Simulation summary

| compound | symmetry | case | theory | remark | result |
|---|---|---|---|---|---|
| ZnO (zinc oxide) | - | Li incorporated on the Zn sublattice (Li$_{Zn}$), charge -1, atom: O with 3 Zn at 1.92 to 1.93 Å and 1 Li at 1.98 Å, 2.0 Å from the defect | r²SCAN ΔSCF | such values missed their lab check | O 1s core-level shift (CLS) referenced to the ideal bulk crystal -0.97 eV; initial-state contribution to the O 1s core-level shift relative to the perfect crystal -1.08 eV; final-state contribution to the O 1s core-level shift relative to the perfect crystal 0.11 eV |
| amorphous In-Ga-Zn oxide (In:Ga:Zn = 4:2:3) | - | O atom (neighbours Ga at 1.90 Å (which has 5 O), Ga at 1.93 Å (5 O), Zn at 1.95 Å (4 O), In at 2.28 Å (6 O)), defect-free, quenched sample 1 | HSE06 ΔSCF on r²SCAN geometries | not checked against measurements; a learned potential made the glass | O 1s binding energy relative to the average for oxygen in the defect-free film 0.38 eV |
| a-In–Ga–Zn–O with cation ratio In:Ga:Zn = 2:1:1 | - | O atom (neighbours Ga at 1.82 Å (which has 4 O), In at 2.13 Å (6 O), In at 2.31 Å (5 O); 2.36 Å from the defect) at an O vacancy (charge 0; the missing O was bonded to 2 Ga and 1 Zn; nearest metals Ga at 1.4 Å, Ga at 1.5 Å, Zn at 2.1 Å, Ga at 2.8 Å and Ga at 3.7 Å) | r²SCAN ΔSCF | not checked against measurements; a learned potential made the glass | O 1s binding energy relative to the average for oxygen in the defect-free film 0.10 eV |
| a-In–Ga–Zn–O with cation ratio In:Ga:Zn = 3:1:2 | - | O atom (neighbours Zn at 1.89 Å (which has 4 O), In at 2.06 Å (5 O), In at 2.14 Å (5 O), In at 2.52 Å (6 O); 3.4 Å from the defect) at an O vacancy (charge 0; the missing O was bonded to 2 In, 1 Ga and 1 Zn; nearest metals In at 1.5 Å, In at 1.7 Å, Ga at 2.3 Å, Zn at 2.9 Å and Ga at 3.4 Å) | HSE06 ΔSCF on r²SCAN geometries | not checked against measurements; a learned potential made the glass; includes a lasting rearrangement of the glass | O 1s binding energy relative to the average for oxygen in the defect-free film -0.25 eV |
| InGaZnO$_4$ (IGZO) | P2/m | defect pair of Al incorporated on the Ga sublattice and an O vacancy defect (Al$_{Ga}$–Vac$_{O}$), Ga and Zn ordered in rows, charge +2, on the O site with 1 Ga at 1.94 Å and 3 In at 2.21 to 2.23 Å, atom: O with 1 Al at 1.73 Å and 2 Zn at 1.99 Å, 1.7 Å from the defect | HSE06 ΔSCF on r²SCAN geometries | such values missed their lab check | O 1s binding energy shift with respect to the corresponding site in the pristine bulk 0.41 eV; O 1s core-level binding energy shift relative to the average over O sites in the perfect crystal 0.47 eV |
| SiO$_2$/Si(001) structure after nitridation | - | O atom (bonded to 2 Si at 1.63 to 1.65 Å with an angle of 153°; 3.2 Å from the defect's centre; 0.9 Å into the amorphous SiO2 from the interface) at an N dangling bond (backed by two Si) with Se in place of the N (charge 0; 2.1 Å into the amorphous SiO2 from the interface) in a stack | HSE06 ΔSCF | atoms' shifts narrowly missed their lab check; one small model of the interface | oxygen 1s binding energy minus its average over the interior of the amorphous SiO$_2$ lacking the defect -0.69 eV |
| (001)-oriented monoclinic HfO$_2$ on amorphous SiO$_2$ | - | O atom (bonded to 1 Si at 1.64 Å and 2 Hf at 2.15 to 2.23 Å; 2.2 Å from the defect's centre; 0.1 Å into the amorphous SiO2 from the interface) at an O vacancy with added 2 H (charge 0; 0.3 Å into the amorphous SiO2 from the interface) in a stack | HSE06 ΔSCF | atoms' shifts narrowly missed their lab check; one small model of the interface; atoms move off their sites; includes this model's interface dipole | ΔBE of O 1s (reference: mean line inside monoclinic HfO$_2$, defect absent) 0.84 eV |
| W(001)/o-Hf$_{0.5}$Zr$_{0.5}$O$_2$/W(001) capacitor with an excess of 6.0 O/nm² | - | O atom (bonded to 1 Al at 1.80 Å, 1 W at 2.01 Å and 1 Zr at 2.20 Å; bonded to the added Al; 1.9 Å into the orthorhombic Hf0.5Zr0.5O2 from the electrode's outer plane that the polarization points towards) at Al on Zr's site (3.1 Å into the orthorhombic Hf0.5Zr0.5O2 from the electrode's outer plane that the polarization points towards) in a stack | LAK ΔSCF on r²SCAN geometries | atoms' shifts narrowly missed their lab check; one small model of the interface; the stack has a lower, rebuilt form | O 1s core-level shift (CLS) referenced to the same atom in the defect-free cell -0.70 eV |
| Hf$_{0.5}$Zr$_{0.5}$O$_2$ on SiO$_2$/Si(001) | - | O atom (bonded to 2 Si at 1.60 Å with an angle of 158°; 3.0 Å into the amorphous SiO2 from the SiO2/Hf0.5Zr0.5O2 interface nearest the channel's upper face) in a stack | PBEsol ΔSCF on HSE06 geometries | atoms' shifts narrowly missed their lab check; one small model of the interface | O 1s BE shift (vs. mean line inside the a-SiO$_2$ on top of the channel) -0.06 eV; initial-state component of the O 1s binding-energy shift, referenced to the average peak position inside the a-SiO$_2$ on the channel's top surface -0.18 eV; final-state shift ΔE$_{final}$(O 1s) from the mean line inside the a-SiO$_2$ on the upper channel surface 0.12 eV |
| glassy Ga$_2$O$_3$ | - | O atom (neighbours Ga at 1.86 Å (which has 5 O), Ga at 1.90 Å (5 O), Ga at 1.91 Å (4 O)), pristine, quenched model 1 | LAK ΔSCF on r²SCAN geometries | not checked against measurements; a learned potential made the glass | O 1s binding energy relative to the average for oxygen in the defect-free film -0.10 eV |
| amorphous Al2O3 on amorphous InGaZnO4 | - | O atom (bonded to 1 Ga at 1.89 Å, 2 Zn at 2.05 to 2.06 Å and 1 In at 2.29 Å; 2.5 Å from the defect's centre; 5.7 Å into the amorphous InGaZnO4 from the interface) at an O vacancy (charge 0; 6.4 Å into the amorphous InGaZnO4 from the interface) in a stack | HSE06 ΔSCF | atoms' shifts narrowly missed their lab check; one small model of the interface | oxygen 1s binding energy minus its average over the interior of the amorphous InGaZnO$_4$ lacking the defect 0.03 eV |
| monoclinic HfO2(010) between W(110) electrodes | - | O atom (bonded to 3 Hf at 2.04 to 2.33 Å and 1 W at 2.06 Å; 2.1 Å into the monoclinic HfO2(010) from the electrode's outer plane) in a stack | PBEsol ΔSCF on r²SCAN geometries | atoms' shifts narrowly missed their lab check; one small model of the interface; the shift's zero is unsure by a few tenths of an eV | O 1s peak shift towards higher binding energy from the average position in monoclinic HfO$_2$(010) at 3 to 5.5 Å from the metal surface -0.09 eV; O 1s core-level shift in the initial-state approximation, relative to the average for atoms 3 to 5.5 Å from the metal in monoclinic HfO$_2$(010) 0.24 eV; contribution of final-state effects to the oxygen 1s core-level shift, measured from the mean line of atoms lying 3 to 5.5 Å from the metal in monoclinic HfO$_2$(010) -0.33 eV |
| anatase TiO2 | I41/amd | Y on Ti's site next to interstitial H, charge 0, atom: O with 2 Ti at 1.91 to 1.92 Å and 1 Y at 2.24 Å, 2.2 Å from the defect | PBEsol ΔSCF on r²SCAN geometries | such values missed their lab check | O 1s core-level shift (CLS) referenced to the ideal bulk crystal -0.24 eV |
| Al$_2$O$_3$ (amorphous) between the (0001) faces of two ruthenium electrodes | - | O atom (bonded to 3 Al at 1.78 to 1.97 Å and 1 Ru at 2.22 Å; 2.2 Å into the amorphous Al2O3 from the electrode's outer plane) in a stack | r²SCAN ΔSCF | atoms' shifts narrowly missed their lab check; one small model of the interface; the stack has a lower, rebuilt form; the shift's zero is unsure by a few tenths of an eV | O 1s peak shift toward higher binding energy from the average position in a-Al$_2$O$_3$ at 3 to 5.5 Å from the metal surface -0.29 eV |
| α-alumina | - | Hf incorporated on the Al sublattice (Hf$_{Al}$), charge +1, atom: O with 3 Al at 1.85 to 2.02 Å and 1 Hf at 1.97 Å, 2.0 Å from the defect | r²SCAN ΔSCF | such values missed their lab check | O 1s core-level shift (CLS) referenced to the ideal bulk crystal 0.68 eV; initial-state contribution to the O 1s core-level shift relative to the perfect crystal 0.90 eV; final-state contribution to the O 1s core-level shift relative to the perfect crystal -0.22 eV |
| a-In–Ga–Zn–O with cation ratio In:Ga:Zn = 10:1:1 | - | O atom (neighbours In at 2.11 Å (which has 6 O), In at 2.12 Å (4 O), In at 2.20 Å (5 O), In at 2.20 Å (6 O); 2.68 Å from the defect) at an O vacancy holding one H (charge +1; as H on metal; the missing O was bonded to 4 In; nearest metals In at 2.2 Å, In at 2.2 Å, In at 2.3 Å, In at 2.3 Å and In at 3.4 Å) | r²SCAN ΔSCF | not checked against measurements; a learned potential made the glass; without the cell's charged background, about 0.2 eV higher per unit of positive charge | O 1s binding energy relative to the average for oxygen in the defect-free film 0.21 eV |
| clean hexagonal La$_2$O$_3$(0001) | - | surface O atom (bonded to 4 La; 1.0 Å below the adsorbate-free surface's top heavy atom) beside the adsorbed product of the step SiMe3(NMe2) → SiMe3* + NMe2*, at a coverage of 0.83/nm² | PBEsol ΔSCF on r²SCAN+rVV10 geometries | its lab check passed, but had no case like this; the substrate's O line converged slowly; the product may have lower forms; a little less sure, as it converged slowly | ΔE$_B$(O 1s) relative to the substrate line -0.18 eV |
| low quartz (silica) | - | defect pair of P incorporated on the Si sublattice and the O self-interstitial (P$_{Si}$–O$_{i}$), charge -1, atom: O with 1 P at 1.58 Å and 1 Si at 1.84 Å, part of the defect | r²SCAN ΔSCF | such values missed their lab check | O 1s core-level shift (CLS) referenced to the ideal bulk crystal -2.25 eV; initial-state contribution to the O 1s core-level shift relative to the perfect crystal -1.78 eV; final-state contribution to the O 1s core-level shift relative to the perfect crystal -0.47 eV |
| a-In–Ga–Zn–O with cation ratio In:Ga:Zn = 5:1:3 | - | O atom (neighbours In at 2.05 Å (which has 5 O), In at 2.10 Å (6 O), In at 2.12 Å (6 O)), pristine, quenched model 3 | LAK ΔSCF on r²SCAN geometries | not checked against measurements; a learned potential made the glass | O 1s binding energy relative to the average for oxygen in the defect-free film -0.54 eV |
| (2×2)-O/Ru(0001) (0.25 ML, hcp hollow) | - | O atom (bonded to S, and to Ru of the surface) of intact adsorbed MeSO3H, at a coverage of 0.99/nm² | r²SCAN ΔSCF on r²SCAN+rVV10 geometries | not checked against measurements; at best metastable, as a reacted form is lower | core-level O 1s binding-energy shift (relative to O bonded to S in gaseous MeSO3H, after adding the adsorbate-free surface's work function) -1.17 eV; initial-state part of the O 1s shift (relative to O bonded to S in gaseous MeSO3H, after adding the adsorbate-free surface's work function) 1.36 eV; final-state (screening) part of the O 1s shift (relative to O bonded to S in gaseous MeSO3H, after adding the adsorbate-free surface's work function) -2.53 eV |
| Al$_2$O$_3$ on SiO$_2$/Si(001) | - | O atom (bonded to 2 Al at 1.70 to 1.73 Å with an angle of 151°; 1.2 Å into the amorphous Al2O3 from the SiO2/Al2O3 interface nearest the channel's upper face) in a stack | PBEsol ΔSCF on HSE06 geometries | atoms' shifts narrowly missed their lab check; one small model of the interface; a final state kept from drawing electrons into an empty level; includes this model's interface dipole | O 1s BE shift (vs. mean line inside the a-SiO$_2$ on top of the channel) -0.86 eV; initial-state component of the O 1s binding-energy shift, referenced to the average peak position inside the a-SiO$_2$ on the channel's top surface -0.43 eV; final-state shift ΔE$_{final}$(O 1s) from the mean line inside the a-SiO$_2$ on the upper channel surface -0.43 eV |
| ordered Hf$_{0.5}$Zr$_{0.5}$O$_2$ | Pc | defect pair of H at an interstitial site and H at an interstitial site (H$_{i}$–H$_{i}$), polar orthorhombic phase, Hf and Zr in alternate (001) planes, charge -2, atom: O with 2 Hf at 2.05 to 2.44 Å, 2 Zr at 2.09 to 2.33 Å and 2 O at 2.45 to 2.50 Å, 2.2 Å from the defect | r²SCAN ΔSCF | such values missed their lab check | O 1s binding energy shift with respect to the corresponding site in the pristine bulk -0.48 eV; O 1s core-level binding energy shift relative to the average over O sites in the perfect crystal -0.70 eV; O 1s initial-state CLS vs. the equivalent site in defect-free bulk -0.41 eV; final-state contribution to the O 1s core-level shift relative to the same site in the perfect crystal -0.07 eV |
| monoclinic zirconia | - | defect pair of C incorporated on the O sublattice and H at an interstitial site (C$_{O}$–H$_{i}$), charge +1, on the O site with 3 Zr at 2.05 to 2.16 Å, atom: O with 1 C at 1.50 Å and 3 Zr at 2.18 to 2.23 Å, 1.5 Å from the defect | HSE06 ΔSCF on r²SCAN geometries | such values missed their lab check | O 1s binding energy shift with respect to the corresponding site in the pristine bulk 1.93 eV; O 1s core-level binding energy shift relative to the average over O sites in the perfect crystal 1.68 eV |
| TiN(111), with a full layer of O in the places of the next N, and H on one O in three | - | O atom (bonded to O, and to Ti of the surface; one of 2 alike) of intact adsorbed O2, coverage 1.08 per nm² | r²SCAN ΔSCF on r²SCAN+rVV10 geometries | not checked against measurements; an idealized termination; at best metastable, as a reacted form is lower; a bond of the surface opens | ΔE$_B$(O 1s) relative to O bound to 2 H in H$_2$O(g), with the adsorbate-free work function φ added to the Fermi-referenced E$_B$ -4.98 eV; O 1s binding-energy shift excluding final-state relaxation, with the pre-adsorption surface work function added (reference: O bonded to 2 H in gas-phase H$_2$O) 0.21 eV; O 1s binding-energy shift due to final-state effects, relative to oxygen bonded to 2 hydrogen atoms in gaseous H$_2$O, after adding the work function of the surface without adsorbates -5.19 eV |
| a-In–Ga–Zn–O with cation ratio In:Ga:Zn = 4:1:1 | - | O atom (of a hydroxyl; neighbours In at 2.12 Å (which has 6 O), Zn at 2.13 Å (5 O), In at 2.31 Å (6 O); H at 0.973 Å; 0.97 Å from the defect) at interstitial H (charge -1; as a hydroxyl; nearest metals In at 2.5 Å, Zn at 2.6 Å, In at 2.7 Å, In at 2.7 Å and In at 3.0 Å) | HSE06 ΔSCF on r²SCAN geometries | a learned potential made the glass; it may ionize in a larger cell; metals trap two of the electrons, and in HSE06 such forms are almost never as stable as charge +1; without the cell's charged background, about 0.2 eV higher per unit of positive charge | O 1s binding energy relative to the average for oxygen in the defect-free film 0.87 eV |
| Mo(110)/a-Al$_2$O$_3$/Mo(110) (+6.2 O/nm²) | - | O atom (bonded to 2 Al at 1.70 to 1.85 Å and 1 Mg at 1.98 Å; bonded to the added Mg; 3.3 Å into the amorphous Al2O3 from the electrode's outer plane) at Mg on Al's site (2.5 Å into the amorphous Al2O3 from the electrode's outer plane) in a stack | PBEsol ΔSCF on r²SCAN geometries | atoms' shifts narrowly missed their lab check; one small model of the interface; the stack has a lower, rebuilt form | O 1s core-level shift (CLS) referenced to the same atom in the defect-free cell -0.78 eV; initial-state O 1s binding energy shift relative to the same atom in the defect-free structure -0.80 eV; final-state (screening) contribution to the O 1s binding energy shift relative to the same atom in the defect-free structure 0.02 eV |
| HfO$_2$/SiO$_2$ on strained Si$_{0.75}$Ge$_{0.25}$(001) with the in-plane lattice constant of Si | - | O atom (bonded to 2 Si at 1.64 Å with an angle of 147°; 1.6 Å from the defect's centre; at the Si0.75Ge0.25/SiO2 interface at the channel's lower face) at a Si dangling bond (backed by two Ge and one O) (charge 0; spin moment 1 μB; 0.4 Å into the Si0.75Ge0.25 from the Si0.75Ge0.25/SiO2 interface at the channel's lower face) in a stack | r²SCAN ΔSCF on HSE06 geometries | atoms' shifts narrowly missed their lab check; one small model of the interface; the alloy is an ordered stand-in; the mean of any spin-split line | O 1s core-level shift (CLS) referenced to the same atom in the defect-free cell -0.11 eV |
| bare TiSi$_2$ (001) substrate (C54 phase) | - | O atom (bonded to C, and to Si and Ti of the surface) of intact adsorbed acetone, at a coverage of 0.64/nm² | PBEsol ΔSCF on r²SCAN+rVV10 geometries | not checked against measurements; the thin slab distorts; the surface is metastable, as it has a lower form | core-level O 1s binding-energy shift (relative to O bonded to C in gaseous acetone, after adding the adsorbate-free surface's work function) -2.16 eV |
| Si(100)-2×1 surface saturated with H–Si–Si–OH dimers, all oriented the same way within a row | - | O atom (in C4H8O; bonded to C, and to Si of the surface) of reacted butanal (inserted into a surface Si-Si bond), at a coverage of 0.85/nm² | PBEsol ΔSCF on r²SCAN+rVV10 geometries | not checked against measurements; other products may be lower | core-level O 1s binding-energy shift (relative to O bonded to C in gaseous butanal) -2.15 eV |
| a-In–Ga–Zn–O with cation ratio In:Ga:Zn = 5:1:6 | - | O atom (of a hydroxyl; neighbours Zn at 2.04 Å (which has 5 O), Zn at 2.09 Å (4 O), In at 2.22 Å (6 O); H at 1.011 Å; 1.01 Å from the defect) at an O vacancy holding two H (charge +2; as one H on metal and a hydroxyl; the missing O was bonded to 2 In and 1 Ga; nearest metals Ga at 1.7 Å, In at 2.1 Å, Zn at 3.2 Å, In at 3.3 Å and Zn at 3.4 Å) | r²SCAN ΔSCF | a learned potential made the glass; without the cell's charged background, about 0.2 eV higher per unit of positive charge | O 1s binding energy relative to the average for oxygen in the defect-free film 1.46 eV |
| SiO$_2$ on strained Si$_{0.75}$Ge$_{0.25}$(001) lattice-matched in plane to Si | - | O atom (bonded to 2 Si at 1.63 to 1.64 Å with an angle of 134°; 4.0 Å from the defect's centre; 2.5 Å into the amorphous SiO2 from the interface) at an O vacancy (charge 0; 5.6 Å into the amorphous SiO2 from the interface) in a stack | r²SCAN ΔSCF on HSE06 geometries | atoms' shifts narrowly missed their lab check; one small model of the interface; the alloy is an ordered stand-in | O 1s core-level shift (CLS) referenced to the same atom in the defect-free cell 0.04 eV |
| monoclinic HfO2(010) between TiN(001) electrodes with 3.7 more O per nm² | - | O atom (bonded to 1 Ti at 1.98 Å and 2 Hf at 2.05 to 2.20 Å; 2.0 Å into the monoclinic HfO2(010) from the electrode's outer plane) in a stack | LAK ΔSCF on r²SCAN geometries | atoms' shifts narrowly missed their lab check; one small model of the interface; the shift's zero is unsure by a few tenths of an eV | O 1s peak shift towards higher binding energy from the average position in monoclinic HfO$_2$(010) at 3 to 5.5 Å from the metal surface -0.45 eV |